crystal  symmetry  system  method  result
WNb5C3  P3m1, trigonal  neutral niobium-on-tungsten antisite defect (Nb_W), 36-atom cell  SOGGA11  N(E) within ~0.4 eV of EF 0.457 states/eV per atom
Sn2Ag3Ni3  Pmm2, orthorhombic  neutral nickel-on-tin antisite defect (Ni_Sn) (site 2 of 2), 32-atom cell  HSE  N(E) within ~0.4 eV of EF 0.418 states/eV per atom
Zr2CoNi3Si4  P-4m2  neutral Ni-on-Co antisite, 40-atom cell  r²SCAN  N(E) within ~0.4 eV of EF 0.360 states/eV per atom; spin polarization ratio near the Fermi energy 6.65 %; total magnetization of the cell 3.876 Bohr magnetons; highest spin magnetic moment among all atomic sites 1.104 Bohr magnetons
AuPdPt2Ba6  R3, rhombohedral  substitutional nickel impurity at the platinum site (Ni_Pt) (site 1 of 2), 1 in 6  optPBE-vdW  N(E) within ~0.4 eV of EF 0.628 states/eV per atom
Sc3GeTe2  C2/c, monoclinic  substitutional antimony impurity at the germanium site (Sb_Ge), 1 in 6  GGA-PBEsol  N(E) within ~0.4 eV of EF 0.424 states/eV per atom
Al8Mo2TaTi  Imm2, orthorhombic  neutral aluminum-site vacancy (V_Al) (next to 8 Al, 2 Mo, 1 Ta and 1 Ti), 36-atom cell  mBEEF  N(E) within ~0.4 eV of EF 0.542 states/eV per atom
Hf5FeSb2  C2/c  -  HSE  N(E) within ~0.4 eV of EF 0.631 states/eV per atom
GaHf4C2Se  P-6m2, hexagonal  substitutional lead impurity at the gallium site (Pb_Ga), 1 in 4  HSE  N(E) within ~0.4 eV of EF 0.188 states/eV per atom